When a freestanding sheet of Sb2SeTe2 in P2/m (2-layer-thick film) is calculated with SG4, the EA is 4.47 eV.

When a sheet of La2SeF2Cl2 in R-3m (1 layer) is calculated with r²SCAN+rVV10, the EA is 3.90 eV.